decomposition of adsorbed (CH3)2NNH2 to adsorbed N(CH3)2 and adsorbed NH2 on Ru(0001) with 11.8 preadsorbed F atoms per nm², cell cross-section 1.02 nm^2 / rev-vdW-DF2 (remark: the barrier may be too high, as the path starts above the reactants' lowest state) / breaking N–N bond length in the transition state: 2.26 Å / TS imaginary mode frequency with a frozen slab (absolute value): 222 cm⁻¹ / net adsorbate charge at the transition state from Bader analysis: 0.17 e / E_ZPE(TS) − E_ZPE(IS): -0.08 eV